DFT results

crystal	system	theory	B-Cl bond distance (bond that forms during the reaction) [angstrom]	Mayer bond order of the B–Cl bond formed in the reaction
exit-channel complex of the gas-phase WH$_3$Cl$_3$ + BH$_3$ → WH$_4$Cl$_2$ + BH$_2$Cl ligand exchange	S = 0	ωB97X-D3(BJ)	1.84	1.02
intermediate minimum on the potential energy surface for the gas-phase ligand exchange MoH(O)$_2$Cl + BH$_3$ → MoH$_2$(O)$_2$ + BH$_2$Cl	singlet, whose only reacting bonds are the old Mo-Cl and the new Mo-H, off the path	ωB97X-D3(BJ)	4.65	0.00